## FeCoSi2 [P21], (010) surface
r2SCAN meta-GGA results
surface energy: 2.15 J/m²

## Sc3RhO6 [No. 148], (11-20) surface plane
r2SCAN meta-GGA results
remark: may be polar
surface energy: 1.74 J/m²